## Li2BN2 in Immm
r2SCAN meta-GGA results
theoretical density: 1.52 g cm⁻³
cohesive energy of the solid: 4.35 eV per atom

## LiVSi₂O₆ clinopyroxene in C2/c, no. 15
r2SCANh results
net spin moment: 0.00 μ_B/atom

## C4 Lu3 in P4/mmm, no. 123
r2SCAN meta-GGA results
V/N: 13.6 Å³/atom

## Cu1 Se1 Tl1 in Cmcm, no. 63
r2SCAN+rVV10 results
net spin moment: 0.00 μ_B/atom

## F6 Fe1 Ni1 in P2₁/c, no. 14
r2SCAN meta-GGA results
theoretical density: 4.12 g cm⁻³
energy relative to competing phases: 26 meV per atom
cohesive energy of the solid: 4.08 eV per atom

## NiMnSe2 in P-3m1
HSE06 hybrid DFT results
calculated band gap Eg: 1.30 eV

## body-centered cubic thallium
r2SCAN meta-GGA results
ΔHf: 0.01 eV per atom

## B1 Hf2 Lu2 S3 in P6₃/mmc, no. 194
DFT (PBE) results
modulus of rigidity (G): 77 GPa
elastic modulus: 190 GPa